formula & symmetry & system & method & remark & theoretical direct gap Eg,dir [eV] & experiment \\
\hline
tetragonal zirconium oxide & - & +3% uniaxial strain along [110], other dimensions held & PBE0 & - & 6.299 & ZrO2 (tetragonal, P42/nmc): smallest direct gap = 5.87 eV (film, nanostructure, 5 nm layers in Al2O3 nanolaminate, Al2O3 absorption subtracted, optical transmission and reflection) \\
aluminum indium gallium oxide Al₂InGaO₆ & R3 & - & DFT-PBEsol & - & 3.341 & - \\
cubic LaAlO3 & Pm-3m & -1% uniaxial strain along [001] & PBE+D3 & - & 3.523 & unstrained LaAlO3 (perovskite, R-3c): band gap = 5.6 eV \\
zinc blende aluminium phosphide & F4̄3m & - & HSE06@PBE & - & 4.158 & smallest direct gap = 3.62 eV \\
copper gallium chloride CuGaCl₄ & Cmmm & at 6 GPa & DFT-HSE06 & - & 1.873 & - \\
gallium indium selenide GaInSe₃ & - & nanosheet & DFT-PBE & doubtful: the gap is so narrow that the bands may be crossed or inverted & 0.301 & - \\
ScAlN2 & P4/mmm & - & GW (G₀W₀@PBE) & - & 1.762 & - \\
Zn2SSe & P-4m2 & - & GW (G₀W₀@PBEsol) & - & 2.391 & - \\